formula & space group & theory & remark & ΔE_mix vs. P4/mmm MnNi2CuN and P4/mmm FeNi2CuN [meV per atom] \\
\hline
MnFeNi4Cu2N2 & I4/mmm, no. 139 & HSE & not the ground state; doubtful & -0.923 \\